Simulation summary

a-Si₃N₄ (4.3 NH₂/nm², 4.3 NH/nm²) vs. a-SiO₂ (4.1 OH/nm²), initial uptake of MoCl5 after the inhibitor bis(dimethylamino)dimethylsilane (100 Pa; a layer with a one-molecule gap in each cell wherever it stays), P_prec = 10 Pa | transition-state theory on rev-vdW-DF2//r2SCAN+rVV10 (no better than guessing on published processes) (remark: this method missed its lab check on sticking probabilities; first steps on ideal surfaces, not a film's selectivity; one patch of a glass that a learned potential made; the slab has a lower form; this approach missed its lab check on selectivity) | log10 of the uptake rate on Si3N4 over that on SiO2 (250 °C): 6.9